half-Heusler BiPdSc, temperature: 300, bands: hse06, carriers: holes, doping: 19 | perturbation theory (r²SCAN) | optical dielectric constant (AMSET input) 22.1
MoTeSe [P-3m1], temperature: 900, bands: hse06, carriers: electrons, doping: 19 | perturbation theory (r²SCAN) | optical dielectric constant (AMSET input) 14.4
zinc monoarsenide [No. 14], temperature: 300, bands: hse06, carriers: electrons, doping: 19 | perturbation theory (r²SCAN) | optical dielectric constant (AMSET input) 15.2
AlPo₆Y₃ [No. 36], temperature: 900, bands: hse06, carriers: holes, doping: 19 | perturbation theory (r²SCAN) | optical dielectric constant (AMSET input) 10.2